Calculations on Sr2Ir2AlSi in P4mm (-4.5% biaxial strain in the (001) plane) with HSE06 yield a lowest optical phonon at the zone centre (negative if imaginary) of 93.93 cm⁻¹.